Simulation summary

According to r²SCAN, tetragonal Ti3VCo4 in P4/mmm, no. 123 has a total magnetic moment per atom of 0.60 μB/atom.
According to r²SCAN, tetragonal HfCuAu in P4/mmm, no. 123 has a mean interband ε″ (800–2500 nm) of 28.
According to r²SCAN, monoclinic Cu2Cr3NbS8 in C2, no. 5 has a copper 3d occupation number per atom of 9.6, a copper 3d band centre (filled states only, Fermi level at zero) of -2.27 eV, a chromium 3d occupation number per atom of 4.7, a chromium 3d band centre (filled states only, Fermi level at zero) of -2.62 eV, a niobium 4d occupation number per atom of 3.7 and a sulfur 3p occupation number per atom of 4.7.
At the r²SCAN level, monoclinic Ag6InGa5 in C2/m, no. 12 shows a V_zz at the In nucleus of -9.37 ×10²¹ V/m², an asymmetry parameter η of the In EFG tensor of 0.40, an In NQCC (absolute value) of 175 MHz and a highest ν_NQR(In) of 28.8 MHz.
At the r²SCAN level, monoclinic La3Cu4Ag2 in C2/m, no. 12 shows a lanthanum 5d occupation number per atom of 2.3, a lanthanum 5d band centre (filled states only, Fermi level at zero) of -2.14 eV, a lanthanum 4f occupation number per atom of 0.2, a lanthanum 4f band centre (filled states only, Fermi level at zero) of -1.82 eV, a copper 3d occupation number per atom of 9.7 and a copper 3d band centre (filled states only, Fermi level at zero) of -3.02 eV.
According to HSE06, trigonal ferric potassium sulfate in P-3, no. 147 has a calculated band gap of 3.73 eV.
According to r²SCAN, slawsonite (strontium aluminosilicate) has a conduction-band effective mass of 0.47 mₑ.
According to r2SCAN+U, monoclinic Mn2VO5 in C2/c, no. 15 has a cell volume per atom of 12.3 Å3/atom.
According to r²SCAN, Ca2Ni4AlP3 in P-4m2 has a V_zz at the Ca nucleus of -1.52 ×10²¹ V/m², an asymmetry parameter η of the Ca EFG tensor of 0.69, a Ca NQCC (absolute value) of 1.50 MHz, a highest ν_NQR(Ca) of 0.305 MHz, a V_zz at the Al nucleus of -3.07 ×10²¹ V/m² and an asymmetry parameter η of the Al EFG tensor of 0.00.
According to r²SCAN, V6Cr5Ir in Immm has a local magnetic moment on Ir of 0.24 μB.
According to r²SCAN, Ti8In4CN3 in P-3m1 has a Ti 3d contribution to N(E_F) in states per eV per Ti atom of 0.94, an In 5s contribution to N(E_F) in states per eV per In atom of 0.014, an In 5p contribution to N(E_F) in states per eV per In atom of 0.13, a C 2p contribution to N(E_F) in states per eV per C atom of 0.023 and a N 2p contribution to N(E_F) in states per eV per N atom of 0.031.
According to r²SCAN, tetragonal KTl2Cu2F7 in I4/mmm, no. 139 has a distance between the nearest copper and fluorine atoms of 1.91 angstrom, a distance between the nearest potassium and fluorine atoms of 2.81 angstrom and a distance between the nearest thallium and fluorine atoms of 2.86 angstrom.
According to r²SCAN, tetragonal OsGa3 in P42/mnm, no. 136 has a calculated band gap of 0.88 eV.
At the r2SCAN+rVV10 level, trigonal NaTlSrCl6 in P-31c, no. 163 shows a cell volume per atom of 27.9 Å3/atom.
At the HSE06 level, monoclinic V2Cr4Ga3N3 in C2/c, no. 15 shows a calculated band gap of 0.00 eV.
At the r2SCAN+rVV10 level, trigonal Ac2GeI2 in P-3m1, no. 164 shows an actinium 6d occupation number per atom of 1.9, an actinium 5f occupation number per atom of 0.3, a barycentre of the filled part of the Ac 5f band referenced to the valence band edge E_v of -1.92 eV, a germanium 4s occupation number per atom of 1.3, a barycentre of the filled part of the Ge 4s band referenced to the valence band edge E_v of -6.80 eV and a germanium 4p occupation number per atom of 3.2.
According to r2SCAN shifted to the HSE06 gap, monoclinic CuZnGe2O6 in C2/c, no. 15 has a n_b(589 nm) of 1.85, a real part of the refractive index at 589 nm with the electric field 25° off the a axis of 1.85 and a refractive index (589 nm, 39° from c) of 1.90.
According to r²SCAN, AcScPuO6 in P-31c has a local magnetic moment on Pu of 2.04 μB and a local magnetic moment on O of -0.07 μB.
At the r²SCAN level, monoclinic LaNi2Sn2 in P21/m, no. 11 shows a ρλ product along the least favorable axis of 21.0 ×10⁻¹⁶ Ω m².
At the r2SCAN+rVV10 level, monoclinic NH4HCO2 in Pc, no. 7 shows a V_zz at the C nucleus of 4.12 ×10²¹ V/m², an asymmetry parameter η of the C EFG tensor of 0.38, a V_zz at the N nucleus of 0.41 ×10²¹ V/m², an asymmetry parameter η of the N EFG tensor of 0.67, a N NQCC (absolute value) of 0.203 MHz and a highest ν_NQR(N) of 0.186 MHz.
According to r²SCAN, tetragonal CaMg3Ag4 in P4/mmm, no. 123 has a Ca 3d contribution to N(E_F) in states per eV per Ca atom of 0.57 and an Ag 4d contribution to N(E_F) in states per eV per Ag atom of 0.029.
At the r2SCAN+rVV10 level, rhombohedral Ca2SnS in R-3m, no. 166 shows a tin 5s occupation number per atom of 1.8, a tin 5s band centre (filled states only, Fermi level at zero) of -6.82 eV, a tin 5p occupation number per atom of 3.4, a tin 5p band centre (filled states only, Fermi level at zero) of -1.46 eV, a sulfur 3p occupation number per atom of 5.4 and a sulfur 3p band centre (filled states only, Fermi level at zero) of -3.93 eV.
At the r²SCAN level, tetragonal Fe4Al3 in I4/mmm, no. 139 shows a relative change in magnetic moment per unit volumetric strain, (dM/M)/(dV/V) of 0.65 and a hydrostatic bulk modulus of 140 GPa.
According to r²SCAN, Ni2S in C2/c has a Bader volume averaged over Ni sites of 11.5 Å^3 and a Bader volume averaged over S sites of 15.8 Å^3.